Task: estimate the rev-vdW-DF2 result for SiH3N(CH3)2 adsorbed on Mo(321) (remark: this method missed its lab check on binding energies; some starts fell apart, so it may be short-lived).
Answer: harmonic free energy of adsorption at 10 Pa (200 °C) -1.59 eV, harmonic free energy of adsorption at 10 Pa (300 °C) -1.29 eV and harmonic free energy of adsorption at 10 Pa (400 °C) -0.99 eV